Calculated properties

Compound  Space group  System  Method  Mean bond length at the Sr site for 15-fold coordination [Å]
BaSrCu₂Si₄  Amm2  (1+1) SL  r2SCAN  3.306